Computed values

[MS0] InAl₂P₃ (space group Immm, #71): electronic density of states near the Fermi level (within about 0.2 eV) = 0.386 states/eV per atom
[DFT-r2SCAN] Zr2TaNbGe2 (space group Immm), -1.5% biaxial strain in the (001) plane: electronic density of states near the Fermi level (within about 0.2 eV) = 0.434 states/eV per atom, E_strain = 8.860 meV per atom, average of the two in-plane principal stresses (tension taken as positive) = -5.322 GPa
[DFT-HSE06] ZrSi4C2Ge3 (space group Imm2): electronic density of states near the Fermi level (within about 0.2 eV) = 0.265 states/eV per atom
[DFT-PBEsol] Sc₂Cu₃Ga (space group R3̄m, #166): electronic density of states near the Fermi level (within about 0.2 eV) = 0.680 states/eV per atom, VRH shear modulus G = 57.80 GPa, polycrystalline Young's modulus (Hill) = 148.7 GPa, elastic tensor component C11 = 201.4 GPa, elastic tensor component C12 = 71.00 GPa, elastic tensor component C13 = 74.46 GPa
[DFT-r2SCAN] Mg3Ir2RhSn3 (space group P-62m): electronic density of states near the Fermi level (within about 0.2 eV) = 0.444 states/eV per atom
[TPSS] ordered Sn₀.₅Ge₂.₅C (space group R3m, #160), (0001) biaxial strain, ε = -0.75%: electronic density of states near the Fermi level (within about 0.2 eV) = 0.101 states/eV per atom
[mBEEF] V2AuC (space group R-3m): electronic density of states near the Fermi level (within about 0.2 eV) = 0.630 states/eV per atom, average vF = 3.348 10⁵ m/s
[DFT-r2SCAN] ordered Ga₁.₅Al₀.₅NAs (space group R3m, #160), using the Ga₃AlN₂P₂ cell parameters: electronic density of states near the Fermi level (within about 0.2 eV) = 0.096 states/eV per atom